| formula | space group | system | method | surface energy [J m-2] |
|---|---|---|---|---|
| Y2O2(CO3) | C2/c | (110) surface | r²SCAN | 1.15 |
| hexagonal Re3ZnN6(10-16) | P6_3/mcm | - | PBEsol | 1.35 |